DFT results

DFT-r2SCAN gives an O atom (neighbours Ga at 1.90 Å (which has 3 O), Ga at 1.91 Å (4 O), Ga at 1.93 Å (4 O); 2.35 Å from the defect) at an O vacancy (charge +1; the missing O was bonded to 1 In, 1 Ga and 1 Zn; nearest metals Ga at 1.7 Å, Zn at 1.9 Å, In at 2.3 Å, Ga at 2.8 Å and Ga at 3.3 Å) in amorphous InGaZnO4 of low density (5.53 g/cm³) (remark: not checked against measurements; a learned potential made the glass; this form is never the stable one in HSE06) a contact hyperfine parameter for O-17 of -56.4 MHz, a smallest-magnitude principal component of the oxygen-17 hyperfine interaction of -44.0 MHz, a principal value of A(¹⁷O) with the second-largest magnitude of -44.3 MHz and a ¹⁷O hyperfine coupling Azz (largest-magnitude principal value) of -81.0 MHz.
LAK on r2SCAN geometries gives an O atom (neighbours Ga at 1.83 Å (which has 4 O), Ga at 1.86 Å (4 O), Zn at 2.06 Å (4 O); 2.62 Å from the defect) at interstitial H (charge 0; as H on metal; nearest metals Zn at 1.7 Å, Zn at 2.0 Å, Ga at 3.0 Å, Ga at 3.1 Å and Ga at 3.1 Å) in amorphous Ga-Zn-O with Ga:Zn = 1:1 (remark: a learned potential made the glass; this form is never the stable one in HSE06) a contact hyperfine parameter for O-17 of -35.5 MHz, a smallest-magnitude principal component of the oxygen-17 hyperfine interaction of -20.1 MHz, a principal value of A(¹⁷O) with the second-largest magnitude of -20.2 MHz and a ¹⁷O hyperfine coupling Azz (largest-magnitude principal value) of -66.2 MHz.
LAK on r2SCAN geometries predicts that an O atom (neighbours Ga at 1.86 Å (which has 4 O), Ga at 1.93 Å (5 O), Ga at 2.02 Å (5 O); 2.68 Å from the defect) at an O vacancy holding one H (charge 0; as H on metal; the missing O was bonded to 3 Ga; nearest metals Ga at 1.4 Å, Ga at 1.8 Å, Ga at 2.6 Å, Ga at 3.4 Å and Ga at 3.5 Å) in amorphous Ga2O3 (remark: not checked against measurements; a learned potential made the glass; this form is never the stable one in HSE06) has a contact hyperfine parameter for O-17 of -94.0 MHz, a smallest-magnitude principal component of the oxygen-17 hyperfine interaction of -70.0 MHz, a principal value of A(¹⁷O) with the second-largest magnitude of -72.0 MHz and a ¹⁷O hyperfine coupling Azz (largest-magnitude principal value) of -139 MHz.
HSE06 on r2SCAN geometries gives an O atom (neighbours Ga at 1.87 Å (which has 4 O), Ga at 1.89 Å (3 O), Ga at 2.00 Å (4 O); 2.84 Å from the defect) at an O vacancy (charge +1; the missing O was bonded to 3 Ga; nearest metals Ga at 1.7 Å, Ga at 1.9 Å, Ga at 2.6 Å, Zn at 3.4 Å and Ga at 3.4 Å) in amorphous 1:4:1 indium-gallium-zinc oxide (remark: not checked against measurements; a learned potential made the glass; this form is never the stable one in HSE06) a contact hyperfine parameter for O-17 of -62.0 MHz, a smallest-magnitude principal component of the oxygen-17 hyperfine interaction of -44.0 MHz, a principal value of A(¹⁷O) with the second-largest magnitude of -44.0 MHz and a ¹⁷O hyperfine coupling Azz (largest-magnitude principal value) of -98.0 MHz.
DFT-r2SCAN predicts that an O atom (neighbours Ga at 1.87 Å (which has 4 O), Ga at 1.91 Å (5 O), Ga at 1.92 Å (5 O); 2.34 Å from the defect) at interstitial H (charge 0; as H on metal; nearest metals Zn at 1.7 Å, Zn at 2.6 Å, Ga at 2.9 Å, Ga at 3.2 Å and Zn at 3.3 Å) in amorphous 1:2:1 indium-gallium-zinc oxide (remark: a learned potential made the glass; the structure isn't a minimum in HSE06; this form is never the stable one in HSE06) has a contact hyperfine parameter for O-17 of -27.0 MHz, a smallest-magnitude principal component of the oxygen-17 hyperfine interaction of -17.9 MHz, a principal value of A(¹⁷O) with the second-largest magnitude of -17.9 MHz and a ¹⁷O hyperfine coupling Azz (largest-magnitude principal value) of -45.3 MHz.
HSE06 on r2SCAN geometries predicts that an O atom (neighbours Ga at 1.84 Å (which has 4 O), Ga at 1.87 Å (4 O), In at 2.16 Å (5 O); 2.34 Å from the defect) at interstitial H (charge 0; as H on metal; nearest metals Ga at 1.9 Å, Ga at 2.5 Å, In at 2.7 Å, Ga at 2.7 Å and In at 2.7 Å) in amorphous In-Ga-O with In:Ga = 1:1 (remark: a learned potential made the glass; this form is never the stable one in HSE06) has a contact hyperfine parameter for O-17 of -30.4 MHz, a smallest-magnitude principal component of the oxygen-17 hyperfine interaction of -19.4 MHz, a principal value of A(¹⁷O) with the second-largest magnitude of -19.4 MHz and a ¹⁷O hyperfine coupling Azz (largest-magnitude principal value) of -52.5 MHz.